Q: What does rev-vdW-DF2 give for the band of the Si-O stretch of O bonded to Mg and Si (one mode per cell) at the reacting site after the step Mg-O-H* + Hf(NMe2)4 → Mg-O-Hf(NMe2)3* + HNMe2 (earlier: MgCp2 binds at O-H and loses Cp as CpH, then H2O replaces the grafted group's Cp with OH, releasing CpH) on (101)-oriented alpha-cristobalite SiO2 with 4.9 Q3 Si-OH surface sites per nm² (1.6 nm² cell) (remark: the product may have lower forms)?
A: The mean internuclear distance r of the bonds taking part in the stretch is 1.583 angstrom.

Q: What does HSE give for Y on Al's site in Al2SbAs (space group P-4m2) (an ordered alloy, with the pure elements as reservoirs) (remark: a hybrid suits this metal reservoir poorly; not checked against measurements)?
A: The formation energy (E_F = E_g/2) is -0.34 eV, the defect charge state q (E_F at midgap) is 0.00 e and the charge-state 0 formation energy (E_F at the VB maximum) is -0.34 eV.

Task: estimate the GGA-PBEsol result for randomly placed Mg atoms on Al sites in CuAl2 (space group I4/mcm) (6.2 per 100 lattice sites, or 9% of the Al sites).
Answer: RMS atomic displacement from lattice sites 0.07 angstrom and ε_max, largest principal strain against the volume-matched perfect crystal, in any cell, ±2 pp 0.8 %

Task: estimate the HSE result for a N interstitial defect in 3C-carborundum (space group F-43m, cubic) (net spin 1 μB at charge +2 and 0 μB at charge +1) (remark: the spin is unsure).
Answer: (+2/+1) thermodynamic transition level above the valence band edge 0.41 eV and (+2/+1) thermodynamic transition level below the conduction band edge 1.82 eV